Computed values

1. O6 Pb1 Sn1 Ti2 (space group Amm2), -1.5% [100] uniaxial strain, lateral dimensions fixed: DD-r2SCANH theoretical smallest direct gap 2.858 eV